DFT results

Calculations on ZnTe (space group F-43m) doped with Ga to 1.1×10²¹ cm⁻³ (6.25% substitution of Zn) (periodic dopant array, charge state q = 0, cell fixed to the undoped r2SCAN+rVV10 lattice, no SOC) with r2SCAN (remark: not checked against measurements; its carriers are neither clearly free nor bound) yield a computed mean energy of the majority-spin impurity band in the gap (above the valence band edge) of 1.59 eV, a computed bottom of the majority-spin impurity band in the gap (above the valence band edge) of 1.23 eV, a computed top of the majority-spin impurity band in the gap (above the valence band edge) of 1.68 eV, a filling of the majority-spin impurity band in the gap of 96 %, a share on Ga of the majority-spin impurity band in the gap of 30 % and a share on Ga's neighbors of the majority-spin impurity band in the gap of 49 %.